When W4Ta3Mo [Pm] is calculated with EAM (force field), the bulk modulus is 257 GPa. We ran vdW-DF-C09 on vacancy-ordered double perovskite WCs2Cl6 and found that its density of states within about 0.2 eV of the Fermi level is 1.427 states/eV per atom. When CrKRb2F6(110) [Fm-3m] (6.3 Å thin film) is calculated with GGA-PBE (remark: doubtful), the calculated band gap is 2.2 eV. When the (10-10) surface of V2N3 [P-3m1] (7.2 Å film) is calculated with r²SCAN, the work function is 3.7 eV. When neutral V_Mg in rutile MgF2 [P4_2/mnm] ((001) biaxial strain ε = +1.5%, 24-atom cell, F-rich limit) is calculated with revPBE (remark: doubtful: it includes the strain energy of another functional's geometry), the formation energy is 2.2 eV. We ran GGA-PBE on PdPtSi2 [P2_1/m] and found that its lattice constant a is 5.617 Å, its lattice constant b is 3.586 Å, its lattice constant c is 6.046 Å, its density is 9.754 g/cm³, its mean distance to the nearest neighbour is 2.445 Å and its β of the conventional cell is 90.15 °. We ran GGA-PBE on Sn2Si2GeC3 [Fmm2] and found that its density is 5.327 g/cm³, its mean distance to the nearest neighbour is 2.066 Å, its lattice constant a is 6.943 Å, its lattice constant b is 7.185 Å, its lattice constant c is 10.05 Å and its mean distance from Ge to its 4 nearest neighbours is 2.410 Å. When zinc-blende AlAs [F-43m] is calculated with GGA-PBEsol, the bulk modulus is 72 GPa. As measured, it has a bulk modulus of 77.2 GPa. We ran revPBE on neutral Zr_i in ZrHfC2 [R-3m] (supercell of 28 atoms) and found that its density of states within about 0.4 eV of the Fermi level is 0.240 states/eV per atom. When a 2D sheet of MoSTe [P-3m1] (1L nanosheet) is calculated with vdW-DF-cx (remark: doubtful: it includes the strain energy of another functional's geometry), the formation energy is -0.5 eV/atom. We ran LDA on the (11-20) surface of RhCo [P-6m2] (7.9 Å film) and found that its magnetic moment is 1.1 μB/atom. When ZrHfO4(100) [Pmmn] (5.3 Å thin film) is calculated with BLYP, the ionization potential is 4.1 eV.